{"formula": "reactant complex of the gas-phase oxidative addition NbCp(CO)3 + HI → NbHCpI(CO)3", "case": "calculated as a singlet", "xc": "PW6B95-D3(BJ)//ωB97X-D3(BJ)", "remark": "not checked against measurements", "relative enthalpy ΔH at 298 K (isolated reactants taken as zero) [kJ/mol]": -79.4}